{"formula": "monoclinic Bi2ClInS4", "sg": "C2/m", "xc": "optB88-vdW", "computed smallest direct gap [eV]": 1.756}
{"formula": "monoclinic Au2Se3Si", "sg": "Cc", "xc": "LDA", "volume [Å³/atom]": 22.1}
{"formula": "hexagonal AlAsGa5N5", "sg": "P-6m2", "xc": "rev-vdW-DF2", "reflectance at 589 nm [%]": 31.86, "refractive index at 589 nm": 3.522, "extinction coefficient at 589 nm": 0.479, "refractive index at 193 nm": 1.651, "extinction coefficient at 193 nm": 2.258}
{"formula": "trigonal I6VZr", "sg": "P-31m", "xc": "rev-vdW-DF2", "energy of formation [eV/atom]": -1.09}
{"formula": "monoclinic CFe2Sc2Sn2", "sg": "C2/m", "case": "no spin", "xc": "LAK", "density of states within about 0.4 eV of the Fermi level [states/eV per atom]": 0.697}
{"formula": "rhombohedral MgSe2Zn", "sg": "R3m", "case": "+0.8% biaxial strain in the (10-10) plane", "xc": "LDA", "mean electron mass [m_e]": 0.12}
{"formula": "tetragonal Se2Sr2Te", "sg": "I4/mmm", "xc": "MACE-MPA-0 (machine-learned potential)", "lowest optical phonon at the zone centre (negative if imaginary) [cm⁻¹]": 28.33}
{"formula": "rhombohedral CGeSn6", "sg": "R3m", "xc": "SCAN", "density of states within about 0.2 eV of the Fermi level [states/eV per atom]": 0.294}